DFT results

Calculations on Sr3Al2Sn2 (Immm) (r2SCAN-relaxed structure, a < b < c) with LAK + Boltzmann transport with a constant mean free path (remark: not checked against measurements) yield a transverse Lorentz-force magnetoresistance Δρ/ρ (mean over three axes, B × MFP = 100 T nm) of 0.69 %, a transverse Lorentz-force magnetoresistance Δρ/ρ (mean over three axes, B × MFP = 1000 T nm) of 35 %, an orbital Δρ/ρ (B ∥ I, three-axis average, Bℓ = 100 T nm) of 0.29 % and an orbital Δρ/ρ (B ∥ I, three-axis average, Bℓ = 1000 T nm) of 11 %.